Task: estimate the DFT-PBEsol result for a H-for-N substitution (H_N) (next to 2 Hf and 4 Zr) in tetragonal ordered Hf0.5Zr0.5N in P4/mmm (substituted fraction x = 1/16).
Answer: electronic DOS in a window of about ±0.4 eV centered on the Fermi energy 0.309 states/eV per atom

Task: estimate the DFT (LDA) result for a P-for-S substitution (P_S) in trigonal Mg6O4SeS in P-3m1 (substituted fraction x = 1/4).
Answer: electronic DOS in a window of about ±0.4 eV centered on the Fermi energy 0.089 states/eV per atom

Q: What does PBE+D3(BJ) give for Ga substituting for Ta in WTaS2Se2 in P-6m2 (1 in 4)?
A: The electronic DOS in a window of about ±0.4 eV centered on the Fermi energy is 0.301 states/eV per atom.

Q: What does DFT-PBE give for hcp Zn in P63/mmc?
A: The electronic DOS in a window of about ±0.4 eV centered on the Fermi energy is 0.207 states/eV per atom.

Q: What does DFT-PBE give for a Pb-for-Al substitution (Pb_Al) in AlMoB MAB phase (substituted fraction x = 1/10)?
A: The electronic DOS in a window of about ±0.4 eV centered on the Fermi energy is 0.253 states/eV per atom.

Q: What does vdW-DF2 give for tetragonal Mn2Mg2N in P4/mmm (remark: not the ground state)?
A: The electronic DOS in a window of about ±0.4 eV centered on the Fermi energy is 0.700 states/eV per atom, the degree of spin polarisation around EF is -28.27 % and the largest atomic spin magnetic moment is 3.683 Bohr magnetons.

Task: estimate the DFT-PBEsol result for a Pb-for-Pt substitution (Pb_Pt) (next to 6 Cu and 6 Pt) in monoclinic Al2Cu3Pt5 in C2/m (substituted fraction x = 1/15).
Answer: electronic DOS in a window of about ±0.4 eV centered on the Fermi energy 0.488 states/eV per atom

Q: What does DFT-r2SCAN give for TiSnS4 in C2/m?
A: The electronic DOS in a window of about ±0.4 eV centered on the Fermi energy is 0.138 states/eV per atom.